DFT results

We ran HSE06 on Be substituting for Mg in MgAs2 in I4122 (1 in 16) and found that its computed widest band gap in the vicinity of the Fermi level is 1.592 eV and its computed highest occupied to lowest unoccupied eigenvalue gap is 1.592 eV. We ran DD-RSH-CAM on ordered In$_{0.125}$Ga$_{0.75}$Al$_{0.125}$N in P-4m2 and found that its computed widest band gap in the vicinity of the Fermi level is 3.066 eV and its computed highest occupied to lowest unoccupied eigenvalue gap is 3.066 eV. When a Pb-for-Al substitution in Ga$_{2}$AlPAs$_{2}$ in C2 (1 out of 6) is calculated with AM05, the computed widest band gap in the vicinity of the Fermi level is 0.544 eV and the computed highest occupied to lowest unoccupied eigenvalue gap is 0.000 eV. We ran r2SCAN on a Ge-for-O substitution (next to 1 Sn) in Ruddlesden-Popper Ba$_{2}$SnO$_{4}$ in I4/mmm (1 out of 20) and found that its computed widest band gap in the vicinity of the Fermi level is 1.146 eV and its computed highest occupied to lowest unoccupied eigenvalue gap is 1.146 eV.